Calculated properties

monoclinic O2Zr, chlorine dopant on an oxygen site neighboring a carbon dopant on an oxygen site, charge -2, spin 1/2, on the O site with 4 Zr at a mean 2.21 Å and the O site with 3 Zr at a mean 2.09 Å, about C1 symmetry, nucleus: Zr with 7 O at 2.06 to 2.28 Å, 3.11 Å from the atom with the most spin
functional: PBEsol on HSE06 geometries
remark: hardly checked against measurements for such a metal; much of the isotropic part may be the PAW potential's error; the isotropic part is numerically unsure by about 3 MHz; the orbital term is left out, and may be large; the isotropic part lacks core polarization
isotropic ⁹¹Zr HFCC: 26.5 MHz